crystal  system  theory  remark  energy of mixing from Sn2GeSe6 and Sn2GeTe6 as such sheets [meV/atom]
Sn<sub>2</sub>GeTe<sub>2</sub>Se<sub>4</sub>  two-dimensional structure  PBE+D3(BJ)  doubtful: it includes the strain energy of another functional's geometry  8.055
Sn<sub>2</sub>GeTe<sub>3</sub>Se<sub>3</sub>  two-dimensional structure  r2SCAN  doubtful: it includes the strain energy of another functional's geometry  33.79